According to r2SCAN meta-GGA, a Zn atom (neighbours O at 1.96, 1.99, 2.03 and 2.05 Å; nearest metal In at 3.16 Å; 2.34 Å from the defect) at an O vacancy (charge +2; the missing O was bonded to 2 In and 2 Zn; nearest metals Zn at 2.3 Å, In at 2.5 Å, Zn at 3.1 Å, Ga at 3.3 Å and In at 3.3 Å) in InGaZnO₄ in a low-density amorphous state at 5.24 g/cm³ (remark: not checked against measurements; a learned potential made the glass; without the cell's charged background, about 0.2 eV higher per unit of positive charge; with the core hole its sign may differ) has an initial-state ΔBE(Zn 1s) vs. the Zn mean in the defect-free film of 0.66 eV and an initial-state chemical shift of the Zn 1s XPS binding energy from the same atom's defect-free value of 0.62 eV.